RbV2Br6 (space group C2/m) by r²SCAN -> mean spins with what they induce (V) 2.5 μB
Ag3MnBr2F6 (space group C2/m) by r²SCAN -> mean spins with what they induce (Mn) 2.23 μB